Q: What does r2SCAN+rVV10 give for the (0001) surface of AlN with an F : top-Al ratio of 3 : 4, loaded with 6.0 HF/nm² (1.00 nm² cell) (remark: a rebuilt layer, which a real surface needn't reach; from a provisional projection; the polar slab has an unscreened field)?
A: The mean ICOHP per H-N bond, added H with 1 N neighbors is -8.99 eV and the mean BO(H–N) by ICOBI, added H bonded to 1 N is 0.84.